Simulation summary

Formula  System  Theory  Remark  Co 2p3/2 core-level binding energy (CLBE, Fermi-level reference, aligned to one measured peak) [eV]
bare Co(0001)  surface Co atom (bonded to 9 Co, and to O of the adsorbate; 0.2 Å above the adsorbate-free surface's top heavy atom) beside intact adsorbed EtOH, coverage 1.19 per nm²  PBEsol ΔSCF on r2SCAN+rVV10 geometries  its calibration, in a metal, may not carry over; about the mean of a spin-split line  778.21